[GGA-PBEsol] TiWPt2Si4 (P4/mmm), neutral Pt vacancy (next to 2 Pt, 8 Si and 4 W), 32-atom cell: DOS within ~0.4 eV of EF = 0.535 states/eV per atom